DFT results

Formula	Theory	Remark	Length of the breaking Si-Br bond in the transition state [Å]	ν_imag of the transition state (magnitude, slab frozen) [cm⁻¹]	net charge on the adsorbate at the saddle point (Bader partitioning) [e]	Zero-point energy correction to the forward activation energy [eV]
bromine transfer from adsorbed SiBr3CH3 to the Si-terminated HfSi(210) surface (b < c < a setting) to form adsorbed SiBr2CH3	rev-vdW-DF2	the saddle is mainly another motion than the bond's breaking	2.30	13	-0.08	-0.01